* Co substituting for Si at the Σ11 (113)[1-10] symmetric tilt grain boundary in fluorite CoSi2, areal solute density 1.07 atoms/nm²: r2SCAN (remark: not checked against measurements) minimum E_seg with respect to an equivalent bulk CoSi2 site (negative if bound) -0.90 eV